We ran DD-r2SCAN on the Hf vacancy paired with interstitial H (V_Hf–H_i) in monoclinic HfO2 (net magnetization 1 μB (q = 0), 0 μB (q = -1)) (remark: such values missed their lab check) and found that its emission width at 0 K (electron capture at charge 0) is 0.59 eV.